First-principles data

When V4GaSn (space group P4/mmm) is calculated with vdW-DF-cx, the density of states within about 0.2 eV of the Fermi level is 0.682 states/eV per atom.
When AuInSc$_2$ (space group P4/mmm) is calculated with BLYP, the density of states within about 0.2 eV of the Fermi level is 0.862 states/eV per atom.
When CuMgRhZr (space group F-43m) is calculated with LDA, the density of states within about 0.2 eV of the Fermi level is 0.716 states/eV per atom, the mean Fermi velocity is 4.590 10⁵ m/s, the shear modulus (Hill average) is 43.63 GPa, the Young's modulus (Hill average) is 118.9 GPa, the elastic constant C11 is 179.6 GPa and the elastic constant C12 is 127.0 GPa.
When SnTe$_4$Ti (space group P3m1) (on the lattice of ZrSnTe4) is calculated with LDA, the density of states within about 0.2 eV of the Fermi level is 0.601 states/eV per atom.